First-principles data

- Sr3ScSn2O9 [P-3m1]: r2SCAN Sr 4d partial density of states at the Fermi level per eV per Sr atom 0.029, Sc 3d partial density of states at the Fermi level per eV per Sc atom 0.007, Sn 5s partial density of states at the Fermi level per eV per Sn atom 0.00, Sn 5p partial density of states at the Fermi level per eV per Sn atom 0.006, O 2p partial density of states at the Fermi level per eV per O atom 0.53
- NdCr$_4$Al$_8$ [I4/mmm]: r2SCAN DOS at the Fermi level 0.27 per eV per atom
- TaNb$_3$Mn$_8$ [P1]: r2SCAN Ta 5d partial density of states at the Fermi level per eV per Ta atom 0.76, Nb 4d partial density of states at the Fermi level per eV per Nb atom 0.86, Mn 3d partial density of states at the Fermi level per eV per Mn atom 0.64
- BiFe(BO$_3$)$_2$ [R-3]: r2SCAN+U average QTAIM atomic volume of Bi 17.2 Å^3, average QTAIM atomic volume of Fe 7.6 Å^3, average QTAIM atomic volume of B 1.6 Å^3, average QTAIM atomic volume of O 13.4 Å^3
- Mn$_3$Pd$_{12}$Te [P4/mmm]: r2SCAN density of states at the Fermi level with spin-orbit coupling 0.68 per eV per atom
- Sr2ScHfO6 [C2/m]: r2SCAN Sr 4d partial density of states at the Fermi level per eV per Sr atom 0.073, Sc 3d partial density of states at the Fermi level per eV per Sc atom 0.029, Hf 5d partial density of states at the Fermi level per eV per Hf atom 0.021, O 2p partial density of states at the Fermi level per eV per O atom 1.02
- KTl$_2$Zn$_2$F$_7$ [I4/mmm]: r2SCAN average QTAIM atomic volume of K 17.5 Å^3, average QTAIM atomic volume of Tl 27.7 Å^3, average QTAIM atomic volume of Zn 8.3 Å^3, average QTAIM atomic volume of F 13.4 Å^3
- EuAu$_2$Si$_2$ [I4/mmm]: r2SCAN volume dependence of the magnetic moment, ∂ln m/∂ln V 0.03, bulk modulus under hydrostatic loading 103 GPa